DFT results

r2SCAN+rVV10 gives a neutral Te vacancy in Pb4S2SeTe in Pm (32-atom cell, from the pure elements) a ΔEf of 1.9 eV.

r2SCAN meta-GGA gives neutral interstitial hydrogen (H_{i}) in Hg2Cd2STe3 in Pmm2 (supercell size: 32 atoms, reference: pure elements) a ΔEf of 0.9 eV.

r2SCAN-L predicts that a neutral V vacancy (site 2 of 2) in V5MnSi2 in P-4m2 (32-atom cell, from the pure elements) (remark: doubtful: it includes the strain energy of another functional's geometry) has a ΔEf of 2.7 eV.

r2SCAN+rVV10 gives a neutral scandium monovacancy (V_{Sc}) in CrScS3 in R-3 (supercell size: 30 atoms, reference: pure elements) a ΔEf of 7.5 eV.

MACE-MPA-0 (machine-learned potential) gives neutral antisite aluminum on the cobalt sublattice (Al_{Co}) (site 3 of 3) in Al4Co3Ir in P4/mmm (supercell size: 32 atoms, reference: pure elements) a ΔEf of 1.8 eV.

PET-OMat-S (machine-learned potential) gives neutral antisite aluminum on the gallium sublattice (Al_{Ga}) (site 2 of 2) in AlGa3As4 in Pmm2 (supercell size: 32 atoms, reference: pure elements) a ΔEf of -0.3 eV.

HSE06 hybrid DFT gives a neutral tantalum monovacancy (V_{Ta}) (site 1 of 3) in NbTa3C in P-1 (supercell size: 30 atoms, reference: pure elements) (remark: doubtful: it includes the strain energy of another functional's geometry) a ΔEf of 3.7 eV.

GGA-PBEsol gives the neutral zinc self-interstitial (Zn_{i}) in ZnBa3O4 in R-3c (supercell size: 32 atoms, reference: pure elements) a ΔEf of 2.7 eV.

r2SCAN meta-GGA gives neutral antisite mercury on the zinc sublattice (Hg_{Zn}) in ZnHg3S2Se2 in Cmm2 (supercell size: 32 atoms, reference: pure elements) a ΔEf of 1.3 eV.

MACE-MPA-0 (machine-learned potential) predicts that a neutral niobium monovacancy (V_{Nb}) in Mo3NbHf2 in R-3m (supercell size: 24 atoms, reference: pure elements) has a ΔEf of 2.7 eV.

r2SCAN meta-GGA predicts that neutral interstitial hydrogen (H_{i}) in Ta4SiC2 in Cmcm (supercell size: 42 atoms, reference: pure elements) has a ΔEf of 0.4 eV.

SevenNet-0 (machine-learned potential) predicts that neutral antisite chromium on the molybdenum sublattice (Cr_{Mo}) (site 2 of 2) in RuCrMo2N4 in P3m1 (supercell size: 32 atoms, reference: pure elements) has a ΔEf of -0.7 eV.